Calculated properties

We ran HSE06 on a complex of substitutional Mg on the Hf site and substitutional Zr on the Hf site in o-HfO2 (Pca21) (remark: shallow levels aren't counted) and found that its lowest stable charge state is -2 e.